Simulation summary

| Formula | Space group | Theory | Formation energy [eV/atom] |
|---|---|---|---|
| AgTaO3 | R-3c | r²SCAN | -2.24 |